DFT results

With r2SCAN+rVV10, we obtain for a 5-atom Ag cluster on Mo(110), with half a layer of O in threefold hollows (2×1) (lowest form found, unreacted with the surface) (remark: this method missed its lab check; a larger cell may hold a lower, longer shape) a binding energy per atom against isolated adatoms (positive if bound) of 0.06 eV, an energy to detach one atom as an isolated adatom of -0.03 eV, an energy per atom relative to the bulk metal of 0.73 eV and a binding energy per atom against free atoms (positive if bound) of 2.45 eV. Calculations on an adsorbed W_4 cluster on the clean (001) surface of C54-type TiSi2 (lowest form found, unreacted with the surface) with RPBE (remark: the same calculation in r2SCAN+rVV10 missed its lab check; rests on an intact structure that is metastable against reacting with the surface; the thin slab distorts; the surface is metastable, as it has a lower form) yield a binding energy per atom against isolated adatoms (positive if bound) of 1.28 eV, an energy to detach one atom as an isolated adatom of 2.08 eV, an energy per atom relative to the bulk metal of 1.62 eV, a binding energy per atom against free atoms (positive if bound) of 6.03 eV and an energy to split into adsorbed clusters of 2 and 2 atoms of 2.58 eV. With HSE06+D3(BJ)//r2SCAN+rVV10, we obtain for Nb_4 on fully CH3-terminated Si(111) (one CH3 on each top Si atom) (lowest form found, unreacted with the surface) (remark: the same calculation in r2SCAN+rVV10 missed its lab check; an atom lies within the surface; includes the cost of raising sunken adatoms to the surface; rests on an intact structure that is metastable against reacting with the surface) a binding energy per atom against isolated adatoms (positive if bound) of 0.16 eV. Calculations on 5-atom Sn cluster on the Pt(111) surface (lowest form found, unreacted with the surface) with r2SCAN+rVV10 (remark: this method missed its lab check; the program warned about an electronic state) yield a binding energy per atom against isolated adatoms (positive if bound) of -0.29 eV, an energy to detach one atom as an isolated adatom of -0.45 eV, a binding energy per atom against free atoms (positive if bound) of 5.15 eV and an energy to split into adsorbed clusters of 3 and 2 atoms of -0.66 eV. With DFT (PBEsol), we obtain for 2-atom Mn nanocluster on adsorbate-free beta-Mo2N(001) (lowest form found, unreacted with the surface) (remark: the same calculation in r2SCAN+rVV10 missed its lab check) a binding energy per atom against isolated adatoms (positive if bound) of 0.04 eV, an energy to detach one atom as an isolated adatom of 0.08 eV and a binding energy per atom against free atoms (positive if bound) of 3.40 eV. Calculations on a 6-atom Re cluster on bare CoSi2(111), ending in a Si-Co-Si trilayer (lowest form found, unreacted with the surface) with r2SCAN+rVV10 (remark: this method missed its lab check; a much lower form counts as reacted only by a slightly stretched bond; rests on an intact structure that is metastable against reacting with the surface; the flat form isn't level) yield a binding energy per atom against isolated adatoms (positive if bound) of -0.89 eV, an energy to detach one atom as an isolated adatom of -1.04 eV, an energy per atom relative to the bulk metal of 1.37 eV, a binding energy per atom against free atoms (positive if bound) of 6.59 eV, an energy to split into adsorbed clusters of 4 and 2 atoms of 1.55 eV and an energy to split into adsorbed clusters of 3 and 3 atoms of 1.32 eV. With RPBE, we obtain for a cluster of 6 Zn atoms on W(110) precovered with 0.5 ML of O at threefold sites in a (2×1) pattern (lowest form found, unreacted with the surface) (remark: the same calculation in r2SCAN+rVV10 missed its lab check; a larger cell may hold a lower, longer shape; the flat form isn't level) a binding energy per atom against isolated adatoms (positive if bound) of 0.15 eV, an energy to detach one atom as an isolated adatom of 0.11 eV, an energy per atom relative to the bulk metal of 0.23 eV, a binding energy per atom against free atoms (positive if bound) of 0.51 eV, an energy to split into adsorbed clusters of 4 and 2 atoms of 0.12 eV and an energy to split into adsorbed clusters of 3 and 3 atoms of -0.17 eV. Calculations on the Ta_n cluster (n = 2) on a clean wurtzite ZnO(10-10) slab (lowest form found, including any reaction with the surface) with DFT (PBEsol) (remark: the same calculation in r2SCAN+rVV10 missed its lab check; may include a change of the surface itself; it reacts with the surface, and a lower structure may well be missing) yield a binding energy per atom against isolated adatoms (positive if bound) of 0.05 eV. With r2SCAN+rVV10, we obtain for 6-atom Ni cluster on the Ir(111) surface (lowest form found, unreacted with the surface) (remark: this method missed its lab check) a binding energy per atom against isolated adatoms (positive if bound) of 0.37 eV, an energy to detach one atom as an isolated adatom of 0.64 eV, an energy per atom relative to the bulk metal of 0.41 eV, a binding energy per atom against free atoms (positive if bound) of 4.43 eV, an energy to split into adsorbed clusters of 4 and 2 atoms of 1.14 eV and an energy to split into adsorbed clusters of 3 and 3 atoms of 0.78 eV. Calculations on a 2-atom bismuth nucleus on the clean GaAs(110) surface (lowest form found, unreacted with the surface) with rev-vdW-DF2 (remark: the same calculation in r2SCAN+rVV10 missed its lab check) yield a binding energy per atom against isolated adatoms (positive if bound) of 0.29 eV, an energy to detach one atom as an isolated adatom of 0.59 eV and a binding energy per atom against free atoms (positive if bound) of 2.34 eV. With HSE06+D3(BJ)//r2SCAN+rVV10, we obtain for a supported Al cluster (4 atoms) on clean TiO2(110) in the rutile structure (lowest form found, unreacted with the surface) (remark: the same calculation in r2SCAN+rVV10 missed its lab check; an atom lies within the surface; the lowest form lies wholly beneath the top layer; the intact adatom is only metastable; the program warned about an electronic state; depends on the slab's thickness) a binding energy per atom against isolated adatoms (positive if bound) of 0.29 eV. Calculations on Mg_2 on single-layer MoTe2 (lowest form found, unreacted with the surface) with HSE06+D3(BJ)//r2SCAN+rVV10 (remark: the same calculation in r2SCAN+rVV10 missed its lab check) yield a binding energy per atom against isolated adatoms (positive if bound) of 0.18 eV, an energy to detach one atom as an isolated adatom of 0.37 eV and a binding energy per atom against free atoms (positive if bound) of 0.67 eV.